| Crystal | Symmetry | System | Theory | Remark | Result |
|---|---|---|---|---|---|
| W3MoTeSe7 | Pm, monoclinic | - | optB86b-vdW | doubtful: it includes the strain energy of another functional's geometry | excess enthalpy over a mechanical mixture of Pm W3MoTe8 and Pm W3MoSe8 -3.705 meV/atom |
| Sc6AlInN8 | P2/m | neutral H interstitial, 32-atom cell | DFT-PBE | - | largest displacement magnitude among host-lattice atoms 0.354 Å |